Computed values

ZrTeSe2S2 [P-1] was studied in r²SCAN+D3(BJ), where its volume per atom equals 25.3 Å^3/atom.